formula; system; method; remark; result
am-In2O3; "O atom (bonded to 3 In; 3.50 Å from the defect) at interstitial H (charge +1; as a hydroxyl; nearest metals In at 2.7 Å, In at 2.7 Å, In at 2.7 Å, In at 2.8 Å and In at 2.9 Å)"; r2SCAN meta-GGA; "such values missed their lab check; a learned potential made the glass"; "C_Q(¹⁷O) 3.39 MHz; EFG tensor asymmetry 0.77"
amorphous In-Ga-Zn-O (In:Ga:Zn = 2:1:2); "O atom (of a hydroxyl; neighbours In at 2.16 Å (which has 6 O), In at 2.31 Å (6 O); H at 0.969 Å; 0.97 Å from the defect) at interstitial H (charge +1; as a hydroxyl; nearest metals In at 2.6 Å, In at 2.7 Å, Zn at 2.7 Å, Zn at 2.8 Å and Zn at 3.0 Å)"; HSE06 on r²SCAN geometries; "such values missed their lab check; a learned potential made the glass"; "C_Q(¹⁷O) -6.61 MHz; EFG tensor asymmetry 0.18"
amorphous Ga-Zn-O with Ga:Zn = 1:1; "O atom (bonded to 1 Ga and 3 Zn; 3.53 Å from the defect) at interstitial H (charge -1; as a hydroxyl; nearest metals Zn at 2.5 Å, Ga at 2.6 Å, Zn at 2.6 Å, Zn at 2.6 Å and Zn at 2.6 Å)"; LAK on r²SCAN geometries; "such values missed their lab check; a learned potential made the glass; it may ionize in a larger cell; metals trap two of the electrons, and in HSE06 such forms are almost never as stable as charge +1; includes a lasting rearrangement of the glass"; C_Q(¹⁷O) 3.20 MHz
amorphous In-Ga-Zn oxide (In:Ga:Zn = 1:3:2); "O atom (of a hydroxyl; neighbours Ga at 1.89 Å (which has 4 O), Zn at 2.10 Å (4 O); H at 0.970 Å; 0.97 Å from the defect) at interstitial H (charge +1; as a hydroxyl; nearest metals Ga at 2.3 Å, Zn at 2.4 Å, Ga at 3.3 Å, Zn at 3.3 Å and Zn at 3.4 Å)"; r2SCAN meta-GGA; "such values missed their lab check; a learned potential made the glass; the sign means little, as η is near 1"; "C_Q(¹⁷O) 6.88 MHz; EFG tensor asymmetry 0.95"
amorphous phase of InGaZnO4 (270 K/ps quench); O atom (bonded to 1 In and 3 Zn at 1.97 to 2.12 Å), defect-free, melt-quenched sample 7; r2SCAN meta-GGA; "such values missed their lab check; a learned potential made the glass"; "C_Q(¹⁷O) 1.83 MHz; EFG tensor asymmetry 0.78"
amorphous In-Ga-O with In:Ga = 1:1; "O atom (bonded to 2 In and 1 Ga; 2.48 Å from the defect) at interstitial H (charge -1; as H on metal; nearest metals Ga at 1.7 Å, In at 2.0 Å, In at 2.7 Å, Ga at 3.0 Å and In at 3.6 Å)"; HSE06 on r²SCAN geometries; "such values missed their lab check; a learned potential made the glass; usually not the lowest form at this charge"; C_Q(¹⁷O) -3.10 MHz
amorphous In-Ga-Zn-O (In:Ga:Zn = 5:1:3); "O atom (bonded to 2 In and 2 Zn; 2.71 Å from the defect) at an O vacancy (charge +2; the missing O was bonded to 3 In and 1 Zn; nearest metals In at 2.3 Å, In at 2.7 Å, Zn at 2.7 Å, In at 2.8 Å and In at 3.4 Å)"; LAK on r²SCAN geometries; "such values missed their lab check; a learned potential made the glass; includes a lasting rearrangement of the glass; the sign means little, as η is near 1"; C_Q(¹⁷O) -1.77 MHz
amorphous Ga-Zn oxide (Ga:Zn = 1:2); "O atom (bonded to 2 Ga and 1 Zn; to 2 Ga and 2 Zn without the defect; 2.45 Å from the defect) at an O vacancy holding one H (charge +1; as H on metal; the missing O was bonded to 1 Ga and 3 Zn; nearest metals Ga at 1.8 Å, Zn at 1.9 Å, Zn at 2.4 Å, Zn at 3.0 Å and Zn at 3.2 Å)"; r2SCAN meta-GGA; "such values missed their lab check; a learned potential made the glass"; "C_Q(¹⁷O) 5.49 MHz; EFG tensor asymmetry 0.46"
amorphous In-Ga-Zn-O (In:Ga:Zn = 10:1:1); O atom (bonded to 3 In and 1 Ga at 1.87 to 2.43 Å), defect-free, melt-quenched sample 2; r2SCAN meta-GGA; "such values missed their lab check; a learned potential made the glass"; "C_Q(¹⁷O) 4.05 MHz; EFG tensor asymmetry 0.14"
amorphous In-Zn-O with In:Zn = 5:1; O atom (bonded to 3 In and 1 Zn at 1.97 to 2.39 Å), defect-free, melt-quenched sample 1; LAK on r²SCAN geometries; "such values missed their lab check; a learned potential made the glass"; C_Q(¹⁷O) -2.34 MHz
amorphous In-Zn-O with In:Zn = 1:3; "O atom (bonded to 2 In and 2 Zn; 3.99 Å from the defect) at interstitial H (charge +1; as a hydroxyl; nearest metals Zn at 2.3 Å, In at 2.5 Å, Zn at 2.7 Å, Zn at 2.7 Å and Zn at 2.8 Å)"; HSE06 on r²SCAN geometries; "such values missed their lab check; a learned potential made the glass; includes a lasting rearrangement of the glass"; C_Q(¹⁷O) 3.53 MHz
amorphous In-Ga-Zn-O (In:Ga:Zn = 1:3:6); "O atom (bonded to 1 In, 1 Ga and 1 Zn; to 2 In, 1 Ga and 1 Zn without the defect; 3.47 Å from the defect) at interstitial H (charge -1; as a hydroxyl; nearest metals Zn at 2.4 Å, Zn at 2.7 Å, In at 2.7 Å, In at 2.7 Å and In at 2.8 Å)"; LAK on r²SCAN geometries; "such values missed their lab check; a learned potential made the glass; metals trap two of the electrons, and in HSE06 such forms are almost never as stable as charge +1; includes a lasting rearrangement of the glass"; C_Q(¹⁷O) 4.08 MHz
amorphous In-Ga-Zn-O (In:Ga:Zn = 2:1:1); "O atom (bonded to 1 Ga and 3 Zn; 2.86 Å from the defect) at an O vacancy holding one H (charge +1; as H on metal; the missing O was bonded to 2 Ga and 1 Zn; nearest metals Ga at 1.9 Å, Zn at 1.9 Å, Ga at 2.4 Å, Ga at 2.4 Å and Ga at 3.4 Å)"; r2SCAN meta-GGA; "such values missed their lab check; a learned potential made the glass"; "C_Q(¹⁷O) -2.91 MHz; EFG tensor asymmetry 0.27"
amorphous In-Ga-O with In:Ga = 1:2; "O atom (bonded to 2 In and 2 Ga; 2.91 Å from the defect) at an O vacancy holding one H (charge -1; as H on metal; the missing O was bonded to 2 In and 2 Ga; nearest metals Ga at 1.9 Å, Ga at 2.4 Å, In at 2.5 Å, In at 2.6 Å and In at 2.7 Å)"; LAK on r²SCAN geometries; "such values missed their lab check; a learned potential made the glass; metals trap two of the electrons, and in HSE06 such forms are almost never as stable as charge +1"; C_Q(¹⁷O) -2.83 MHz
amorphous In-Ga-Zn-O (In:Ga:Zn = 4:2:3); O atom (bonded to 2 In and 2 Zn at 2.05 to 2.14 Å), defect-free, melt-quenched sample 3; HSE06 on r²SCAN geometries; "such values missed their lab check; a learned potential made the glass"; C_Q(¹⁷O) 1.55 MHz
amorphous In-Zn-O with In:Zn = 1:1; O atom (bonded to 2 In and 2 Zn at 2.04 to 2.25 Å), defect-free, melt-quenched sample 2; r²SCAN with semicore states; "such values missed their lab check; a learned potential made the glass"; C_Q(¹⁷O) -2.81 MHz
amorphous In-Ga-Zn-O (In:Ga:Zn = 3:1:2); "O atom (bonded to 3 In; 3.44 Å from the defect) at an O vacancy holding two H (charge +2; as one H on metal and a hydroxyl; the missing O was bonded to 2 In and 1 Ga; nearest metals In at 2.1 Å, In at 2.4 Å, Ga at 2.4 Å, Ga at 3.2 Å and Zn at 3.5 Å)"; LAK on r²SCAN geometries; "such values missed their lab check; a learned potential made the glass"; C_Q(¹⁷O) 4.42 MHz
amorphous In-Ga-Zn-O (In:Ga:Zn = 2:2:1); "O atom (bonded to 2 In, 1 Ga and 1 Zn; 3.13 Å from the defect) at interstitial H (charge -1; as H on metal; nearest metals Zn at 1.6 Å, In at 1.9 Å, In at 3.0 Å, Zn at 3.3 Å and Zn at 3.3 Å)"; HSE06 on r²SCAN geometries; "such values missed their lab check; a learned potential made the glass; usually not the lowest form at this charge; includes a lasting rearrangement of the glass"; C_Q(¹⁷O) -2.35 MHz
amorphous Ga-Zn-O with Ga:Zn = 5:1; "O atom (bonded to 3 Ga; 3.67 Å from the defect) at an O vacancy holding one H (charge +1; as H on metal; the missing O was bonded to 3 Ga; nearest metals Ga at 2.0 Å, Ga at 2.4 Å, Ga at 2.5 Å, Ga at 3.1 Å and Zn at 3.5 Å)"; LAK on r²SCAN geometries; "such values missed their lab check; a learned potential made the glass"; C_Q(¹⁷O) 4.75 MHz
amorphous In-Ga-Zn-O (In:Ga:Zn = 1:2:1); "O atom (bonded to 3 In and 1 Zn; 2.90 Å from the defect) at an O vacancy holding one H (charge +1; as H on metal; the missing O was bonded to 3 In and 1 Ga; nearest metals In at 1.9 Å, In at 2.5 Å, In at 2.6 Å, Ga at 2.7 Å and Zn at 3.0 Å)"; LAK on r²SCAN geometries; "such values missed their lab check; a learned potential made the glass; includes a lasting rearrangement of the glass"; C_Q(¹⁷O) 2.55 MHz
amorphous In-Ga-Zn-O (In:Ga:Zn = 3:1:1); "O atom (bonded to 3 In and 1 Zn; 2.69 Å from the defect) at an O vacancy (charge +2; the missing O was bonded to 3 In and 1 Ga; nearest metals Ga at 2.1 Å, In at 2.5 Å, In at 2.5 Å, In at 2.7 Å and In at 3.3 Å)"; r2SCAN meta-GGA; "such values missed their lab check; a learned potential made the glass"; "C_Q(¹⁷O) -3.42 MHz; EFG tensor asymmetry 0.74"
amorphous In-Zn-O with In:Zn = 2:1; "O atom (of a hydroxyl; neighbours In at 2.19 Å (which has 5 O), In at 2.25 Å (6 O), In at 2.42 Å (6 O); H at 0.979 Å; 0.98 Å from the defect) at an O vacancy holding two H (charge +2; as one H on metal and a hydroxyl; the missing O was bonded to 4 In; nearest metals In at 2.1 Å, In at 2.2 Å, In at 2.7 Å, In at 3.1 Å and In at 3.5 Å)"; r2SCAN meta-GGA; "such values missed their lab check; a learned potential made the glass"; "C_Q(¹⁷O) -6.26 MHz; EFG tensor asymmetry 0.64"
amorphous In-Ga-Zn-O (In:Ga:Zn = 4:1:1); "O atom (bonded to 4 In; 2.69 Å from the defect) at an O vacancy (charge +2; the missing O was bonded to 4 In; nearest metals In at 2.3 Å, In at 2.3 Å, In at 2.5 Å, In at 2.6 Å and Ga at 3.7 Å)"; r2SCAN meta-GGA; "such values missed their lab check; a learned potential made the glass"; "C_Q(¹⁷O) 3.99 MHz; EFG tensor asymmetry 0.51"
amorphous In-Ga-Zn oxide (In:Ga:Zn = 2:1:3); "O atom (bonded to 3 In and 1 Zn; 2.84 Å from the defect) at an O vacancy holding two H (charge +2; as one H on metal and a hydroxyl; the missing O was bonded to 1 In and 2 Zn; nearest metals Zn at 1.9 Å, In at 2.2 Å, Zn at 2.4 Å, In at 3.1 Å and Zn at 3.6 Å)"; LAK on r²SCAN geometries; "such values missed their lab check; a learned potential made the glass"; C_Q(¹⁷O) 1.92 MHz
amorphous In-Ga-Zn-O (In:Ga:Zn = 1:1:2); "O atom (bonded to 2 In and 2 Zn; 3.92 Å from the defect) at an O vacancy holding one H (charge -1; as H on metal; the missing O was bonded to 2 Ga and 1 Zn; nearest metals In at 1.8 Å, Zn at 2.1 Å, Ga at 2.7 Å, In at 3.0 Å and Ga at 3.1 Å)"; HSE06 on r²SCAN geometries; "such values missed their lab check; a learned potential made the glass; it may ionize in a larger cell; metals trap two of the electrons, and in HSE06 such forms are almost never as stable as charge +1"; C_Q(¹⁷O) 1.04 MHz
am-Ga2O3; "O atom (bonded to 3 Ga; 2.77 Å from the defect) at interstitial H (charge -1; as H on metal; nearest metals Ga at 1.5 Å, Ga at 3.0 Å, Ga at 3.1 Å, Ga at 3.1 Å and Ga at 3.2 Å)"; r2SCAN meta-GGA; "such values missed their lab check; a learned potential made the glass; usually not the lowest form at this charge"; "C_Q(¹⁷O) 4.69 MHz; EFG tensor asymmetry 0.82"
amorphous In-Ga-Zn-O (In:Ga:Zn = 3:2:1); "O atom (bonded to 1 In, 1 Ga and 1 Zn; 3.90 Å from the defect) at an O vacancy holding one H (charge +1; as H on metal; the missing O was bonded to 2 In and 2 Ga; nearest metals Ga at 2.1 Å, In at 2.2 Å, In at 2.2 Å, Ga at 2.4 Å and In at 3.5 Å)"; LAK on r²SCAN geometries; "such values missed their lab check; a learned potential made the glass; the sign means little, as η is near 1"; C_Q(¹⁷O) -3.74 MHz
amorphous In-Zn-O with In:Zn = 1:5; "O atom (bonded to 3 Zn; to 4 Zn without the defect; 2.82 Å from the defect) at an O vacancy holding one H (charge +1; as H on metal; the missing O was bonded to 4 Zn; nearest metals Zn at 1.8 Å, Zn at 1.8 Å, Zn at 2.4 Å, Zn at 2.9 Å and Zn at 3.1 Å)"; HSE06 on r²SCAN geometries; "such values missed their lab check; a learned potential made the glass"; C_Q(¹⁷O) -2.61 MHz